PBEsol predicts that the (001) PtPd2 surface (space group I4/mmm, No. 139) (slab thickness = 11.9 Å) (remark: doubtful: it includes the strain energy of another functional's geometry) has an E_surf of 1.91 J/m2.
SevenNet-0 (machine-learned potential) predicts that the (001) MnWO4 surface (space group P2/c, No. 13) (slab thickness = 10.0 Å) has an E_surf of 0.87 J/m2.
r2SCAN predicts that the (11-20) surface of Pb4CdSTe4 (space group R3m) (8.8 Å film) has an E_surf of 0.21 J/m2.
LDA predicts that the (010) Sr2PbO4-type Cd2SnO4 surface (slab thickness = 5.0 Å) (remark: doubtful: it includes the strain energy of another functional's geometry) has an E_surf of 1.10 J/m2.
MACE-MPA-0 (machine-learned potential) gives the (101) CoSn2 surface (space group I4/mcm, No. 140) (slab thickness = 10.4 Å) an E_surf of 0.78 J/m2.
optB86b-vdW predicts that the (100) Nb2CN surface (space group Imm2, No. 44) (slab thickness = 9.0 Å) (remark: doubtful: it includes the strain energy of another functional's geometry) has an E_surf of 3.09 J/m2.
PBE predicts that the (100) surface of Ni3Fe (space group Pmmn) (8.0 Å film) (remark: doubtful: it includes the strain energy of another functional's geometry) has an E_surf of 2.35 J/m2.
PBE gives the (10-10) wurtzite CdTe surface (space group P63mc, No. 186) (slab thickness = 15.9 Å) (remark: doubtful: it includes the strain energy of another functional's geometry) an E_surf of 0.24 J/m2.
PBE gives the (10-10) NaHg2 surface (space group P6/mmm, No. 191) (slab thickness = 13.4 Å) an E_surf of 0.37 J/m2.
LAK gives the (11-20) surface of MgCdSSe (space group R3m) (8.3 Å film) (remark: doubtful: it includes the strain energy of another functional's geometry) an E_surf of 0.55 J/m2.
PBE gives the (010) CoNiGeSi surface (space group Pmn21, No. 31) (slab thickness = 5.3 Å) an E_surf of 1.96 J/m2.
PET-MAD-S 1.6 (machine-learned potential) predicts that the (100) WRuO4 surface (space group Cmmm, No. 65) (slab thickness = 6.8 Å) has an E_surf of 1.37 J/m2.
r2SCAN predicts that the (110) ordered Si0.5Ge0.5O2 surface (space group I41md, No. 109) (slab thickness = 4.3 Å) has an E_surf of 1.18 J/m2.
PBEsol predicts that the (10-10) MoB2 surface (space group P63/mmc, No. 194) (slab thickness = 10.1 Å) has an E_surf of 3.08 J/m2.
LDA gives the (010) β-WP2 surface (slab thickness = 5.6 Å) (remark: doubtful: it includes the strain energy of another functional's geometry) an E_surf of 1.78 J/m2.
PET-OMat-S (machine-learned potential) predicts that the (010) surface of CdHg2Zn2Te5 (space group Cm) (4.4 Å film) has an E_surf of 0.12 J/m2.